According to r²SCAN, Hf₂Ti₆C₃N₄ [P4₃32, #212] has an average volume per atom of 11 Å^3/atom.